Computed values

According to MACE-MPA-0 (machine-learned potential), IrRu3O8 (Immm) has a polycrystalline shear wave velocity of 3.164 km s⁻¹ and an elastic Debye temperature θD of 476.6 K.
At the r²SCAN+rVV10 level, neutral O in an interstitial position in Pt3Ni5GeSi3 (Pm) (24 atoms/cell) shows an average DOS within approximately ±0.4 eV of the Fermi level of 0.284 states/eV per atom.
According to optB88-vdW, Y3PdAg2(110) surface (P4/mmm) (slab thickness = 7.5 Å) (remark: doubtful: it includes the strain energy of another functional's geometry) has a γ_surf of 1.16 J/m2.
According to r²SCAN+D3(BJ)+SOC, a neutral missing vanadium atom in V2Pd (Fd-3m) (24 atoms/cell) (remark: doubtful: the average over energy may be far from the value at the Fermi level itself, and can even change the other way) has an average DOS within approximately ±0.4 eV of the Fermi level of 0.930 states/eV per atom.
At the TM level, Al8PAs5Sb2 (Pm) shows a computed largest energy gap near the Fermi level of 0.877 eV and a computed HOMO-LUMO gap of 0.877 eV.
According to DFT-PBEsol, Y2V2O7(110) surface (C2/m) (slab thickness = 10.7 Å) has a γ_surf of 0.97 J/m2.
According to rVV10, Se on the O site (site 2 of 3) in Sn5O6 (P21/c) (1 out of 24) has a ΔE_sub of 3.19 eV.
At the DFT-r2SCAN level, the (11-20) surface of millerite (NiS) (R3m) (4.7 Å film) shows an average distance from each atom to its closest neighbor of 2.205 Å, a film thickness (nucleus to nucleus) of 3.353 Å and a separation of the closest pair of atoms of 2.196 Å.
According to HISS+SOC, a (311) thin film of purple plague (slab thickness of about 13 Å) has an electron work function of 4.72 eV.
At the PET-OMat-S (machine-learned potential) level, Sr3Ga4 (Immm) shows a ΔHf of -0.44 eV per atom.
At the DFT-HSE06 level, Cs3RbOBr2 (Immm) shows a ΔHf of -1.53 eV per atom.
According to DFT-r2SCAN, Mg3Cu8In (P3m1) has an average DOS within approximately ±0.4 eV of the Fermi level of 0.348 states/eV per atom.
According to DFT-PBEsol, Mn2ZnO6(10-11) surface (P-31m) (slab thickness = 11.9 Å) has an average distance from each atom to its closest neighbor of 1.793 Å, a film thickness (nucleus to nucleus) of 11.25 Å and a separation of the closest pair of atoms of 1.617 Å.
At the DFT-HSE06 level, ZrPtSe2Te2 (P-3m1) shows an average DOS within approximately ±0.4 eV of the Fermi level of 0.208 states/eV per atom.
At the r²SCAN+rVV10 level, Sr4CaS5(100) surface (I4/mmm) (slab thickness = 8.4 Å) shows an ionisation energy of 4.39 eV.
At the r²SCAN+rVV10 level, Mn on the Pt site in γ′-Pt3Al (1 out of 24) shows a ΔE_sub of -0.82 eV.
At the DFT-PBEsol level, Si4CGe3(11-20) surface (P3m1) (slab thickness = 5.5 Å) (remark: doubtful) shows an average DOS within approximately ±0.2 eV of the Fermi level of 0.184 states/eV per atom.
According to DFT-HSE06, Pt3Cu4(100) surface (C2/m) (slab thickness = 15.6 Å) (remark: doubtful: it includes the strain energy of another functional's geometry) has a γ_surf of 1.62 J/m2.
At the DFT-PBEsol level, Zn substituting for Mg (site 3 of 3) in Ca2Mg9La (C2/m) (1 in 27) shows a ΔE_sub of -0.16 eV.
In experiments on undoped ZnS (cubic, F-43m), the band gap is 3.8 eV (single crystal). According to N12-SX, Ge on the Zn site (site 2 of 8) in zinc sulfide (P3m1) (Ge doping level: 4.17%) has a computed largest energy gap near the Fermi level of 2.314 eV and a computed HOMO-LUMO gap of 2.314 eV.
At the DD-RSH-CAM level, K2OsO2F4 (C2/m) shows a computed band gap of 6.37 eV.
According to DFT-r2SCAN, Ag on the Hg site (site 5 of 5) in Hg5SeTe4 (Cm) (1 out of 15) has an a-axis length of 7.941 Å, a unit-cell edge length b of 4.584 Å, a lattice parameter c of 18.84 Å, an average bond length at the dopant site (4 nearest neighbors) of 2.750 Å and a ΔV/V (per-atom volumes) of -1.158 %.
According to DFT-r2SCAN, Au on the Pt site in a sheet of PtPdTe3S (1 out of 4) (remark: doubtful) has an electron work function of 4.44 eV.
At the DFT (LDA) level, the (100) surface of CdHg2Zn2Se5 (I-4m2) (4.2 Å film) shows an ionisation energy of 5.55 eV.
At the rVV10 level, InAl3Te2S2 (Cm) shows a computed band gap of 0.00 eV.
According to SevenNet-0 (machine-learned potential), Ti5In4Ga (P4/mmm) has a mean atomic volume of 18.4 Å3/atom.
According to PET-OMat-S (machine-learned potential), Sc5HfZn6 (Cmmm) has a mean atomic volume of 18.7 Å3/atom.
According to TASK, ScAgSn(10-10) surface (P63mc) (slab thickness = 7.9 Å) has an average DOS within approximately ±0.2 eV of the Fermi level of 0.350 states/eV per atom.
According to DFT-HSE06, MnFePtNi3(110) surface (P4mm) (slab thickness = 5.6 Å) has an electron work function of 4.41 eV.
According to r²SCAN+rVV10, CoCu8(001) surface (I4/mmm) (slab thickness = 3.6 Å) has a spin polarisation in the vicinity of the Fermi level of -17.13 % and a largest on-site spin moment of 1.994 μB.
According to optB86b-vdW, Pt2B (P63/mmc) has an average DOS within approximately ±0.4 eV of the Fermi level of 0.505 states/eV per atom.
According to DFT-PBEsol, Y substituting for V in V2GaC (P63/mmc) (6.25% Y) has an average DOS within approximately ±0.4 eV of the Fermi level of 0.553 states/eV per atom.